Computed values

Crystal & Space group & Case & Theory & Result \\
\hline
Zn₂AuBaGe & I4mm & neutral barium vacancy, 25-atom host supercell & DFT (PBEsol) & electronic DOS in a window of about ±0.4 eV centered on the Fermi energy 0.381 states/eV per atom \\
NiRuMo₂(100) surface & I4/mmm & 5.7 Å thick film & rMS-RPBEl & electronic DOS in a window of about ±0.2 eV centered on the Fermi energy 1.005 states/eV per atom \\
GaAg₂SrS₄ & - & (100) surface slab, film thickness ~10 Å, plane indexed on the ordered lattice, Se replacing the outermost S atoms & HSE06 hybrid DFT & electronic DOS in a window of about ±0.2 eV centered on the Fermi energy 0.329 states/eV per atom \\
Mo₈WTa₃ & Immm & - & BLYP & electronic DOS in a window of about ±0.4 eV centered on the Fermi energy 0.525 states/eV per atom \\
Ag₂BaSiSe₂Te₂(100) surface & C2 & 7.3 Å thick film & r2SCAN meta-GGA & surface energy γ 0.23 J/m² \\
Pb₂SrO₂Cl₂ & C2/m & freestanding sheet, 3-layer & TASK & ionisation energy 6.10 eV \\
Ta5Mo2 & C2/m & - & EAM (force field) & lowest optical phonon frequency at Γ (imaginary shown as negative) 82.65 cm⁻¹ \\
GaTi₃(111) surface & Pm3̄m & 9.2 Å thick film & r2SCAN+SOC & calculated VBM–CBM gap 0.00 eV \\